NiSi₂ [Fm-3m, #225], W atom occupying a Si lattice site (W_Si)
functional: r2SCAN
remark: not checked against measurements; the real crystal may never be dilute in its defects; only metastable, as the same atoms are lower as a pair
formation energy relative to that of W's most stable site (extreme Ni-rich limit, where a native defect costs no energy): 0.95 eV